[HSE06] monoclinic V5Pd (C2/m, monoclinic): electronic density of states near the Fermi level (within about 0.4 eV) = 0.653 states/eV per atom
[r²SCAN] hexagonal Mg3Pt2Sn2 (P6_3/mmc, hexagonal), Ag_Mg (11-fold site), 1/18 substitution: electronic density of states near the Fermi level (within about 0.4 eV) = 0.292 states/eV per atom
[r2SCAN+rVV10] monoclinic Fe9Al15O32 (C2/m, monoclinic), N_O (site 11 of 12), 1/32 substitution (remark: not the ground state): electronic density of states near the Fermi level (within about 0.4 eV) = 0.218 states/eV per atom, DOS spin polarization near E_F = -99.99 %, net spin magnetisation per cell = 38 μB, highest spin moment of any atom = 3.660 μB
[LDA] trigonal Ti3VAl2C2 (P-3m1, trigonal): electronic density of states near the Fermi level (within about 0.4 eV) = 0.463 states/eV per atom
[r²SCAN] tetragonal Hf3Mn2Ag (P4/mmm, tetragonal): electronic density of states near the Fermi level (within about 0.4 eV) = 0.716 states/eV per atom
[r²SCAN] tetragonal Pd5CuAs (P4/mmm, tetragonal), Ge_As, 1/4 substitution: electronic density of states near the Fermi level (within about 0.4 eV) = 0.573 states/eV per atom
[r2SCAN+SOC] hexagonal Mg5Zn3 (P6_3/mcm, hexagonal): electronic density of states near the Fermi level (within about 0.4 eV) = 0.327 states/eV per atom
[PBEsol] tetragonal MnFe2CuTe4 (P-42m, tetragonal) (remark: not the ground state): electronic density of states near the Fermi level (within about 0.4 eV) = 0.922 states/eV per atom, DOS spin polarization near E_F = -26.23 %, highest spin moment of any atom = 2.521 μB, magnetocrystalline anisotropy energy (positive for an easy axis) = 0.014 meV per atom, magneto-crystalline anisotropy energy (MAE) per volume (positive values favour an easy axis) = 0.099 MJ/m³, orbital magnetic moment of the most magnetic element = 0.057 μB
[HSE06] orthorhombic Zr2TiCo3Cu6 (Fmmm, orthorhombic): electronic density of states near the Fermi level (within about 0.4 eV) = 0.256 states/eV per atom, alloy formation enthalpy from the I4/mmm parent compounds ZrCoCu2 and TiCoCu2 = 7.703 meV per atom
[LDA] tetragonal Zr4GaAl (P4/mcc, tetragonal), Pb_Ga, 1/4 substitution: electronic density of states near the Fermi level (within about 0.4 eV) = 1.113 states/eV per atom
[PBEsol] Heusler Co2MnGa, Re_Mn, 25% Re doping: electronic density of states near the Fermi level (within about 0.4 eV) = 0.570 states/eV per atom, DOS spin polarization near E_F = 61.38 %, net spin magnetisation per cell = 16.05 μB, highest spin moment of any atom = 2.877 μB
[PBEsol] tetragonal FeIrRhPd (P4mm, tetragonal), neutral V_Fe, 32-atom supercell: electronic density of states near the Fermi level (within about 0.4 eV) = 1.187 states/eV per atom, DOS spin polarization near E_F = 1.31 %, net spin magnetisation per cell = 2.921 μB, highest spin moment of any atom = 2.643 μB
[LDA] hexagonal Mn (P6/mmm, hexagonal): electronic density of states near the Fermi level (within about 0.4 eV) = 1.132 states/eV per atom
[r²SCAN] A15 Nb3Sn (Pm-3n, cubic): electronic density of states near the Fermi level (within about 0.4 eV) = 1.105 states/eV per atom
[MS-PBEl] V4AlS8 (F-43m), O substituting for S (3-fold site), 3.12% O: electronic density of states near the Fermi level (within about 0.4 eV) = 0.269 states/eV per atom, DOS spin polarization near E_F = 90.68 %, net spin magnetisation per cell = 28 μB, highest spin moment of any atom = 1.787 μB
[LDA (VWN)] hexagonal TaW2 (P6_3/mmc, hexagonal): electronic density of states near the Fermi level (within about 0.4 eV) = 0.874 states/eV per atom
[HSE12] tetragonal Sc4VRu5 (P4/mmm, tetragonal), neutral v_Ru (site 1 of 3), 40-atom supercell: electronic density of states near the Fermi level (within about 0.4 eV) = 0.360 states/eV per atom
[PBEsol] trigonal Ba2SrFe2SnO9 (P-3m1, trigonal): electronic density of states near the Fermi level (within about 0.4 eV) = 0.218 states/eV per atom, DOS spin polarization near E_F = -16.65 %, Voigt–Reuss–Hill shear modulus = 89.93 GPa, Young's modulus E in the Hill approximation = 225.7 GPa, second-order elastic constant C11 = 281.8 GPa, second-order elastic constant C12 = 93.74 GPa
[HISS] monoclinic LaY5As6 (C2/m, monoclinic): electronic density of states near the Fermi level (within about 0.4 eV) = 0.040 states/eV per atom
[SOGGA] SrAu4CuGa2 (R-3m), Cd substituting for Cu, 1 in 4: electronic density of states near the Fermi level (within about 0.4 eV) = 0.348 states/eV per atom
[r2SCAN+D3(BJ)-ATM] Zr4ZnGa (P4/mcc), neutral Zr-on-Zn antisite, 24-atom cell (remark: doubtful: the average over energy may be far from the value at the Fermi level itself, and can even change the other way): electronic density of states near the Fermi level (within about 0.4 eV) = 0.970 states/eV per atom
[PBEsol] tetragonal Ra2LuMoO6 (I4/mmm, tetragonal), P_O, 1/18 substitution: electronic density of states near the Fermi level (within about 0.4 eV) = 0.307 states/eV per atom
[MS-B86bl] Ba2CaRuO6 (Fm-3m) (remark: not the ground state): electronic density of states near the Fermi level (within about 0.4 eV) = 0.345 states/eV per atom, DOS spin polarization near E_F = 91.72 %, highest spin moment of any atom = 1.331 μB
[rVV10] orthorhombic TaNiTe2 (Pmna, orthorhombic): electronic density of states near the Fermi level (within about 0.4 eV) = 0.488 states/eV per atom
[TM] tetragonal MnGaGe (P4/nmm, tetragonal): electronic density of states near the Fermi level (within about 0.4 eV) = 0.422 states/eV per atom, DOS spin polarization near E_F = -26.27 %, highest spin moment of any atom = 1.849 μB [experiment: ordered moment = 1.66 μB (Cu2Sb type, for Mn, M(I) site)]
[r²SCAN] rhombohedral MnIn2SnO6 (R-3, rhombohedral), neutral Sn_In, 30-atom supercell (remark: not the ground state): electronic density of states near the Fermi level (within about 0.4 eV) = 0.045 states/eV per atom, DOS spin polarization near E_F = -7.59 %, net spin magnetisation per cell = 14.98 μB, highest spin moment of any atom = 4.398 μB
[PBEsol] tetragonal ZrPtIn5 (P4/mmm, tetragonal), neutral V_In (11-fold site), 28-atom supercell: electronic density of states near the Fermi level (within about 0.4 eV) = 0.429 states/eV per atom
[r²SCAN] monoclinic Mn4FeNi5 (C2/m, monoclinic), neutral V_Ni (site 3 of 3), 30-atom supercell: electronic density of states near the Fermi level (within about 0.4 eV) = 0.625 states/eV per atom, DOS spin polarization near E_F = -53.46 %, net spin magnetisation per cell = 66.93 μB, highest spin moment of any atom = 3.828 μB
[PBEsol] tetragonal MgScZr2C (P4/mmm, tetragonal): electronic density of states near the Fermi level (within about 0.4 eV) = 0.736 states/eV per atom
[PBEsol] orthorhombic Ti5As2S (Pbam, orthorhombic), O_S, 1/4 substitution: electronic density of states near the Fermi level (within about 0.4 eV) = 0.756 states/eV per atom
[r²SCAN] rhombohedral La8Bi3Te4Se (R-3m, rhombohedral), neutral V_La (next to 3 Bi and 3 Te), 32-atom supercell: electronic density of states near the Fermi level (within about 0.4 eV) = 0.480 states/eV per atom
[r²SCAN] LaFeO3 perovskite (Pnma, orthorhombic), Hf_La, 1/8 substitution: electronic density of states near the Fermi level (within about 0.4 eV) = 0.230 states/eV per atom, DOS spin polarization near E_F = -88.89 %, net spin magnetisation per cell = 39 μB, highest spin moment of any atom = 4.015 μB